First-principles data

Within r2SCAN meta-GGA, Ba₉Nb₂(N₃)N₉ [P-1] is found to have a mean electron mass of 5.20 m_e.
UCo₄B₄ [P4₂/nmc] was studied in r2SCAN meta-GGA, where its calculated band gap with spin-orbit coupling equals 0.00 eV.
K3Pd2O4 [Cmcm] was studied in HSE06 hybrid DFT, where its calculated least direct gap equals 0.69 eV.
Within r²SCAN shifted to the HSE06 gap, Nd2Sn2O7 [Fd-3m] is found to have an onset of direct absorption at 10 per μm of 5.74 eV, a direct absorption at 589 nm of 0.00 per μm and an efficiency of an ideal solar cell 0.5 μm thick by direct absorption of 0.0 %.
Within r2SCAN meta-GGA, CsYSe₃O₈ [P-1] is found to have a hole mass (at 12° from [1−10]) of 3.1 m_e, a hole mass (at 10° from [11−1]) of 4.0 m_e and a hole mass (at 8° from [101]) of 15 m_e.
Y3In3HfTe8 [R-3m] was studied in r²SCAN+rVV10, where its resistivity times mean free path along worst axis equals 570 ×10⁻¹⁶ Ω m².
Within r2SCAN meta-GGA, Ti9In3C2 [P-3m1] is found to have a nearest neighbours (Ti–C) of 2.12 Å and a nearest neighbours (Ti–In) of 2.98 Å.
TbCu₂Si₂ [I4/mmm] was studied in r2SCAN meta-GGA, where its permittivity at 633 nm (ε1) equals -0.48 and its permittivity at 633 nm (ε2) equals 20.